Simulation summary

Task: estimate the r2SCAN+rVV10 result for a free-standing (112) film of 10 cation layers cut from tetragonal (P42/nmc) HfO2 (indexed on a 3.6 × 3.6 × 5.2 Å cell, bare) (remark: not checked against measurements; it may have no barrier to the lower form; only metastable).
Answer: distance between cation planes 1 and 2, counting inward from the surface (average of top and bottom faces) 1.477 Å, distance between cation planes 3 and 4, counting inward from the surface (average of top and bottom faces) 1.746 Å, distance between cation planes 4 and 5, counting inward from the surface (average of top and bottom faces) 1.833 Å and distance between cation planes 5 and 6, counting inward from the surface (average of top and bottom faces) 1.794 Å

Task: estimate the r2SCAN+rVV10 result for an unsupported (112) nanosheet comprising 8 cationic layers of t-Hf₀.₅Zr₀.₅O₂ (P42/nmc) (Miller indices referred to a 3.6 × 3.6 × 5.2 Å cell, alternating Hf and Zr planes, 1 O each replaced by 2 F per surface per 37 Å² cell) (remark: not checked against measurements; it may have no barrier to the lower form; only metastable).
Answer: interlayer spacing between cation layers 1 and 2 (numbered from the surface with the higher vacuum level) 1.631 Å, interlayer spacing between cation layers 2 and 3 (numbered from the surface with the higher vacuum level) 1.935 Å, interlayer spacing between cation layers 3 and 4 (numbered from the surface with the higher vacuum level) 1.786 Å, interlayer spacing between cation layers 4 and 5 (numbered from the surface with the higher vacuum level) 1.849 Å, interlayer spacing between cation layers 5 and 6 (numbered from the surface with the higher vacuum level) 1.778 Å and interlayer spacing between cation layers 6 and 7 (numbered from the surface with the higher vacuum level) 1.911 Å